1. Cd3Sn2S3Se2 (space group R3m), at 2 GPa: GGA-PBEsol calculated band gap 0.0 eV